Calculated properties

- monoclinic HfO2 (P21/c), interstitial Co, charge +2, spin 1/2, about Ci symmetry, nucleus: Hf with 7 O at 2.02 to 2.27 Å, 3.29 Å from the atom with the most spin, mean of 2 alike: PBEsol on HSE06 geometries (remark: hardly checked against measurements for such a metal; the isotropic part lacks core polarization) isotropic ¹⁷⁷Hf hyperfine coupling a 4.11 MHz, axial ¹⁷⁷Hf hyperfine coupling b (A∥ = a + 2b) 0.36 MHz